Computed values

Formula; Symmetry; System; Functional; Remark; Bader charge of the C atom (defect charge +4) [e]
ordered Hf0.5Zr0.5O2; P21, monoclinic; C substituting for Hf, alloy with ordered site occupancies; r2SCAN; this charge state isn't settled; 2.32